Calculated properties

MnPt5 (Cmmm) was studied in HISS, where its density of states within about 0.2 eV of the Fermi energy equals 0.328 states/eV per atom, its spin polarization P close to the Fermi level equals -7.93 % and its highest spin magnetic moment among all atomic sites equals 4.414 Bohr magnetons.
Within r2SCAN, Li3TaS3Te (R3m) is found to have a formation energy per atom of -1.22 eV/atom.
MgY2GeO6 (R-3) was studied in PET-OMat-S (machine-learned potential), where its lowest zone-centre optic mode frequency (negative when imaginary) equals 102.2 1/cm.
RbCdSbBr3Cl3 (P1) (under uniaxial strain of +1.6% in the [100] direction, other dimensions fixed) was studied in r2SCAN, where its lowest zone-centre optic mode frequency (negative when imaginary) equals 24.58 1/cm, its orientationally averaged electronic relative permittivity ε_r,∞ equals 3.209 and its directionally averaged long-wavelength refractive index equals 1.791.
YHf2N3 (P-3m1) was studied in PBEsol (remark: without LO-TO splitting), where its top zone-centre optical mode equals 534 1/cm.
Within LAK, YScAsTe (R3m) is found to have a density of states within about 0.2 eV of the Fermi energy of 0.541 states/eV per atom and an average Fermi velocity of 3.523 10⁵ m/s.
Mg2CdZn2O5 (R3m) was studied in PBEsol, where its volume per atom equals 12.6 Å³ per atom.
Zn3SSe2 (I-4m2) (+0.8% (001) biaxial strain) was studied in r2SCAN, where its volume per atom equals 21.8 Å³ per atom.
In3BN2P2 (P3m1) was studied in PBEsol, where its volume per atom equals 16.8 Å³ per atom.
TaNbZnNi (P4mm) was studied in AM05, where its formation energy per atom equals -0.12 eV/atom.
Within PBEsol, La2Sc4In3Ga3 (I4/mmm) is found to have a bulk modulus B_0 of 69 GPa.
Within GFN1-xTB (tight binding), Si7C (Pmm2) (+1.2% uniaxial strain along [010]) is found to have an energy relative to the unstrained structure of 1.230 meV/atom and a tension-positive uniaxial stress of 1.730 GPa.
CaInN (P4/nmm) (at the lattice parameters of SrInN) was studied in HSE06, where its lowest zone-centre optic mode frequency (negative when imaginary) equals 76.48 1/cm.
Within r2SCAN, CsIBr2 (P6_3/mmc) is found to have an orientationally averaged electronic relative permittivity ε_r,∞ of 2.519, a directionally averaged long-wavelength refractive index of 1.587 and a Δn (n_e − n_o) of 0.475.
Within r2SCAN, CdZn4S2Te3 (R3m) is found to have a formation energy per atom of -0.66 eV/atom.
Within CHGNet 0.3.0 (machine-learned potential), Mn (R-3m) (under 5 GPa) (remark: without LO-TO splitting) is found to have a top zone-centre optical mode of 223 1/cm.
Fe6AlGaGe4 (Immm) was studied in SevenNet-l3i5 (machine-learned potential), where its formation energy per atom equals -0.24 eV/atom.
LaAu5F8 (I-4m2) (at the lattice parameters of LaAg5F8) was studied in r2SCANh+SOC, where its calculated lowest direct band-gap energy E_dir equals 1.465 eV.
Within RPA@r2SCAN, MgSnF6 (P312) is found to have a formation energy per atom of -3.09 eV/atom.
BaPdTe (I41md) was studied in LDA (remark: doubtful: it includes the strain energy of another functional's geometry), where its formation energy per atom equals -1.16 eV/atom.
Within PBEsol, YSnAs2 (P4/mmm) (remark: doubtful: the cell and its end members may not have kept one structure) is found to have an energy relative to the composition-weighted average of SnAs and YAs in their Fm-3m forms of 101.9 meV/atom.
Within r2SCAN, Mg4ZnS2SeTe2 (Cm) is found to have a frequency of the highest optical mode at Γ in the computed cell of 355.6 1/cm and an energy relative to the composition-weighted average of Zn5S2SeTe2 and Mg5S2SeTe2 in their Cm forms of 25.90 meV/atom.
Ga4In (C2/m) was studied in OFR2, where its formation energy per atom equals 0.04 eV/atom.
Within HSE06, Cd4PbS4Se (R3m) (at the lattice parameters of Cd4HgS4Se) is found to have a lowest zone-centre optic mode frequency (negative when imaginary) of -26.74 1/cm.